Computed values

| compound | space group | case | theory | remark | result |
|---|---|---|---|---|---|
| BaTa2F12 | P1 | - | r²SCAN | - | elastic constant (C24) 3.4 GPa; elastic constant (C25) 2.9 GPa; elastic constant (C26) 1.4 GPa; elastic constant (C34) 2.3 GPa; elastic constant (C35) 6.0 GPa; elastic constant (C36) -3.0 GPa |
| ScRhAl2 | Cmcm | - | r²SCAN | - | interband ε2 (0.5 eV) 56; interband ε2 (0.75 eV) 43; interband ε2 (1 eV) 29; interband ε2 (1.25 eV) 27; interband ε2 (1.5 eV) 22; interband ε2 (2 eV) 14 |
| NaLi6TaO6 | R-3m | - | r²SCAN | - | hole mass (in the ab plane) 1.6 m_e; hole mass (along c) 4.7 m_e |
| CrTeSe | P21/m | - | r²SCAN+rVV10 | - | states at the Fermi level 0.42 per eV per atom |
| Y$_2$AlSi$_3$ (yttrium aluminum silicide) | Fmmm | - | r²SCAN | - | nearest neighbours (Si–Si) 2.35 Å; nearest neighbours (Al–Si) 2.39 Å; nearest neighbours (Y–Si) 3.07 Å |
| AcCuSbH | P3m1 | - | r²SCAN | - | electrons per atom (filled shells, Ac 6d) 2.2; electrons per atom (filled shells, Ac 5f) 0.5; band centre from the valence band top (filled shells, Ac 5f) -3.04 eV; electrons per atom (filled shells, Cu 3d) 9.7; band centre from the valence band top (filled shells, Cu 3d) -3.05 eV; electrons per atom (filled shells, Sb 5s) 1.5 |
| intermetallic MgZrPd$_6$ | P4/mmm | - | r²SCAN | - | states at the Fermi level per eV per atom of its element (Zr 4d) 0.59; states at the Fermi level per eV per atom of its element (Pd 4d) 0.58 |
| intermetallic Sc$_3$Ru$_2$Zn | P4/mmm | - | r²SCAN | - | permittivity at 633 nm (ε1) 3.8; permittivity at 633 nm (ε2) 14 |
| K3Sr2TcO6 | C2/m | - | r²SCAN | - | energy above hull 24 meV/atom; cohesive energy 4.57 eV/atom; density 4.19 g/cm³ |
| intermetallic La$_5$Cu$_2$Ga$_3$Al$_{15}$ | I4mm | - | r²SCAN | - | volume 20 Å³ per atom |
| intermetallic HfZr$_2$Rh | P4/mmm | - | r²SCAN | - | quadrupole coupling size (Zr) 4.78 MHz; highest NQR line (Zr) 1.43 MHz; field gradient Vzz (Rh) -3.11 ×10²¹ V/m²; field gradient's asymmetry (Rh) 0.00 |
| intermetallic Y$_3$Rh$_2$PtZn$_3$ | P$\bar{6}$2m | - | r²SCAN | - | resistivity times mean free path along worst axis 18.7 ×10⁻¹⁶ Ω m² |
| TlHoCoCl6 | P312 | - | r²SCAN+U+rVV10 | 4f levels left out | energy above hull 45 meV/atom; density 4.10 g/cm³; net moment without 4f moments 0.00 μB per formula unit; formation energy with spin-orbit coupling -1.734 eV/atom |
| Cs$_2$Tl$_3$InBr$_6$ (cesium thallium indium bromide) | C2/m | - | r²SCAN+rVV10 | - | electron mass (along c) 0.34 m_e; electron mass (along b) 0.35 m_e; electron mass (normal to the bc plane) 14 m_e |
| intermetallic Sc$_3$Ir$_4$In | R$\bar{3}$m | - | r²SCAN | - | nearest neighbours (Sc–Ir) 2.73 Å; nearest neighbours (Ir–In) 2.80 Å |
| intermetallic La$_2$Ga$_3$ | Cmcm | - | r²SCAN | - | interband ε2 (3 eV) 12; interband ε2 (5 eV) 9.3 |
| RbLuCuTe$_3$ (rubidium lutetium copper telluride) | Cmcm | - | r²SCAN+rVV10 | - | band centre from the Fermi level (filled shells, Cu 3d) -2.21 eV; electrons per atom (filled shells, Te 5s) 1.8; band centre from the Fermi level (filled shells, Te 5s) -10.48 eV; electrons per atom (filled shells, Te 5p) 4.7; band centre from the Fermi level (filled shells, Te 5p) -1.96 eV |
| intermetallic MnRuRhGa | F$\bar{4}$3m | - | r²SCAN + SOC | - | magnetic anisotropy constant 2.32 MJ/m³; magnetic anisotropy energy 0.78 meV per magnetic atom |
| TlBaScF6 | P312 | - | r²SCAN | - | field gradient Vzz (Sc) 0.175 ×10²¹ V/m²; field gradient's asymmetry (Sc) 0.00; quadrupole coupling size (Sc) 0.932 MHz; highest NQR line (Sc) 0.200 MHz; field gradient Vzz (F) -2.89 ×10²¹ V/m²; field gradient's asymmetry (F) 0.90 |
| PbPdF4 | I4/mcm | - | r²SCAN | - | mean electron effective mass 1.40 electron masses |
| MgHg2Te3 | Cmc21 | - | HSE06 | - | computed band gap 1.1 eV |
| Cs$_2$NaTiF$_6$ (cesium sodium titanium fluoride) | C2/m | - | r²SCAN+U | - | mean Bader charge (Cs) 0.92 e; mean Bader charge (Na) 0.91 e; mean Bader charge (Ti) 2.19 e; mean Bader charge (F) -0.82 e |
| Mg$_9$Si$_5$ (magnesium silicide) | P6$_3$/m | - | r²SCAN | - | bulk over shear modulus 1.46; longitudinal sound speed 7.36 km/s; transverse sound speed 4.40 km/s; mean sound speed 4.87 km/s; Debye temperature 540 K; minimum lattice thermal conductivity 1.2 W/(m K) |
| SrFeIrO$_6$ (strontium iron iridium oxide) | P312 | Ir-193 Moessbauer spectrometry | r²SCAN | - | isomer shift against Ir metal (Ir) 0.97 mm/s |